Calculated properties

F4SrYb (space group No. 141)
functional: HSE
calculated band gap E_g: 2.14 eV

AgSiBO4 (space group R-3m)
functional: r2SCAN+rVV10
net magnetization: 0.00 μ_B/atom